{"formula": "Ba2RhAs", "sg": "#38", "xc": "r²SCAN+rVV10", "Ba 5p orbital occupancy per atom": 6.0, "occupied Ba 5p band centre relative to E_F [eV]": -14.06, "Rh 4d orbital occupancy per atom": 8.8, "occupied Rh 4d band centre relative to E_F [eV]": -1.89, "As 4s orbital occupancy per atom": 1.7, "occupied As 4s band centre relative to E_F [eV]": -10.58}
{"formula": "Y6PSe5", "sg": "#12", "xc": "r2SCAN", "Y 4d orbital occupancy per atom": 2.2, "P 3p orbital occupancy per atom": 3.8, "occupied P 3p band centre relative to E_F [eV]": -3.75, "Se 4p orbital occupancy per atom": 4.6, "occupied Se 4p band centre relative to E_F [eV]": -5.05}
{"formula": "CaLaBr4", "sg": "#15", "xc": "r²SCAN+rVV10", "La 5d orbital occupancy per atom": 1.8, "occupied La 5d band centre relative to E_F [eV]": -4.03, "La 4f orbital occupancy per atom": 0.2, "occupied La 4f band centre relative to E_F [eV]": -3.15, "Br 4p orbital occupancy per atom": 5.5, "occupied Br 4p band centre relative to E_F [eV]": -6.04}
{"formula": "GaSeF", "sg": "#58", "xc": "r²SCAN+rVV10", "Ga 4s orbital occupancy per atom": 0.9, "barycentre of the filled part of the Ga 4s band referenced to the valence band edge E_v [eV]": -5.93, "Ga 4p orbital occupancy per atom": 1.2, "barycentre of the filled part of the Ga 4p band referenced to the valence band edge E_v [eV]": -3.31, "Se 4p orbital occupancy per atom": 4.2, "barycentre of the filled part of the Se 4p band referenced to the valence band edge E_v [eV]": -1.87}
{"formula": "C11H13BrO", "sg": "#4", "xc": "r²SCAN+rVV10", "C 2p orbital occupancy per atom": 2.9, "barycentre of the filled part of the C 2p band referenced to the valence band edge E_v [eV]": -4.38, "H 1s orbital occupancy per atom": 0.7, "barycentre of the filled part of the H 1s band referenced to the valence band edge E_v [eV]": -5.32, "O 2p orbital occupancy per atom": 4.8, "barycentre of the filled part of the O 2p band referenced to the valence band edge E_v [eV]": -3.94}
{"formula": "La2TiCo16", "sg": "#160", "xc": "r2SCAN", "La 5d orbital occupancy per atom": 2.6, "occupied La 5d band centre relative to E_F [eV]": -2.78, "La 4f orbital occupancy per atom": 0.2, "occupied La 4f band centre relative to E_F [eV]": -1.90, "Ti 3d orbital occupancy per atom": 3.0, "occupied Ti 3d band centre relative to E_F [eV]": -2.64}
{"formula": "YSc2Mg8", "sg": "#12", "xc": "r2SCAN", "Y 4d orbital occupancy per atom": 3.0, "occupied Y 4d band centre relative to E_F [eV]": -1.29, "Sc 3d orbital occupancy per atom": 2.1, "occupied Sc 3d band centre relative to E_F [eV]": -1.01}
{"formula": "Ag7Ga2Al2", "sg": "#44", "xc": "r2SCAN", "Ag 4d orbital occupancy per atom": 9.8, "occupied Ag 4d band centre relative to E_F [eV]": -5.35, "Ga 4s orbital occupancy per atom": 1.4, "occupied Ga 4s band centre relative to E_F [eV]": -6.72, "Ga 4p orbital occupancy per atom": 2.6, "occupied Ga 4p band centre relative to E_F [eV]": -3.45}
{"formula": "Nb2As", "sg": "Pmma", "xc": "r2SCAN", "Nb 4d orbital occupancy per atom": 4.3, "occupied Nb 4d band centre relative to E_F [eV]": -2.69, "As 4s orbital occupancy per atom": 1.4, "occupied As 4s band centre relative to E_F [eV]": -12.66, "As 4p orbital occupancy per atom": 3.5, "occupied As 4p band centre relative to E_F [eV]": -4.93}
{"formula": "Rb3CuSe2", "sg": "#167", "xc": "r²SCAN+rVV10", "Rb 4p orbital occupancy per atom": 6.0, "barycentre of the filled part of the Rb 4p band referenced to the valence band edge E_v [eV]": -11.00, "Cu 3d orbital occupancy per atom": 9.8, "barycentre of the filled part of the Cu 3d band referenced to the valence band edge E_v [eV]": -1.29, "Se 4p orbital occupancy per atom": 5.3, "barycentre of the filled part of the Se 4p band referenced to the valence band edge E_v [eV]": -1.30}
{"formula": "Ca2ScZrO6", "sg": "#14", "xc": "r2SCAN", "Sc 3d orbital occupancy per atom": 1.2, "occupied Sc 3d band centre relative to E_F [eV]": -2.16, "Zr 4d orbital occupancy per atom": 1.8, "occupied Zr 4d band centre relative to E_F [eV]": -2.62, "O 2p orbital occupancy per atom": 5.0, "occupied O 2p band centre relative to E_F [eV]": -1.55}
{"formula": "ordered Ca3SbAs0.5P0.5", "sg": "#14", "xc": "r²SCAN+rVV10", "Sb 5s orbital occupancy per atom": 1.8, "barycentre of the filled part of the Sb 5s band referenced to the valence band edge E_v [eV]": -8.01, "Sb 5p orbital occupancy per atom": 4.9, "barycentre of the filled part of the Sb 5p band referenced to the valence band edge E_v [eV]": -1.07, "As 4s orbital occupancy per atom": 1.8, "barycentre of the filled part of the As 4s band referenced to the valence band edge E_v [eV]": -9.48}
{"formula": "CeAl", "sg": "#63", "xc": "r2SCAN", "Ce 5d orbital occupancy per atom": 2.3, "occupied Ce 5d band centre relative to E_F [eV]": -1.64, "Ce 4f orbital occupancy per atom": 1.1, "occupied Ce 4f band centre relative to E_F [eV]": -0.36, "Al 3p orbital occupancy per atom": 2.1, "occupied Al 3p band centre relative to E_F [eV]": -2.08}
{"formula": "KZr2(PO4)3", "sg": "R-3c", "xc": "r2SCAN", "K 3p orbital occupancy per atom": 6.0, "barycentre of the filled part of the K 3p band referenced to the valence band edge E_v [eV]": -11.16, "Zr 4d orbital occupancy per atom": 1.7, "barycentre of the filled part of the Zr 4d band referenced to the valence band edge E_v [eV]": -3.95, "P 3p orbital occupancy per atom": 1.0, "barycentre of the filled part of the P 3p band referenced to the valence band edge E_v [eV]": -5.04}
{"formula": "MnNiRhGa", "sg": "#216", "xc": "r2SCAN", "Ga 4s orbital occupancy per atom": 1.2, "occupied Ga 4s band centre relative to E_F [eV]": -7.73, "Ga 4p orbital occupancy per atom": 2.6, "occupied Ga 4p band centre relative to E_F [eV]": -4.09}
{"formula": "La2YScP4", "sg": "#10", "xc": "r2SCAN", "La 5d orbital occupancy per atom": 2.0, "La 4f orbital occupancy per atom": 0.2, "occupied La 4f band centre relative to E_F [eV]": -1.41, "Y 4d orbital occupancy per atom": 1.9, "Sc 3d orbital occupancy per atom": 1.6, "P 3p orbital occupancy per atom": 4.0}